According to HSE06 ΔSCF on r2SCAN geometries, an O atom (of a hydroxyl; neighbours Zn at 1.96 Å (which has 5 O), Zn at 2.11 Å (5 O), In at 2.26 Å (5 O); H at 0.974 Å; 0.97 Å from the defect) at interstitial H (charge +1; as a hydroxyl; nearest metals Zn at 2.3 Å, Zn at 2.4 Å, In at 2.5 Å, Ga at 2.7 Å and Ga at 3.4 Å) in amorphous InGaZnO4 of low density (5.53 g/cm³) (remark: a learned potential made the glass; without the cell's charged background, about 0.2 eV higher per unit of positive charge) has a XPS chemical shift ΔE_b of the O 1s level relative to its mean in the defect-free film of 1.61 eV.